Computed values

## BeCrS₇Y₃ (space group P6₃), neutral Cu at an interstitial site (Cuᵢ), 24-atom cell
r2SCAN+rVV10 results
remark: not the ground state
total spin moment ms of the cell: 7 μB
maximum local spin moment: 3.058 μB